First-principles data

H as an interstitial at the interface of Pt(311) on GaN(10-10), 2.02×10¹⁴ per cm² by DFT-HSE06 (remark: the contact is strongly strained; a lone dopant may differ; an idealized interface; the same calculation in r2SCAN failed its lab check on Si and Ge) → E(interstitial in GaN bulk) − E(main interface site) 3.44 eV, relative energy of the interface interstitial (main interface site as zero) 0.00 eV, energy of an interstitial in Pt away from the interface, relative to the main interface site 1.65 eV
largely disordered Cu3La/a-ZrO2 interface, interfacial oxygen 7 nm⁻² by r2SCAN with HSE06 band edges (remark: a learned potential made the glass; doubtful) → Schottky barrier height for holes 4.022 eV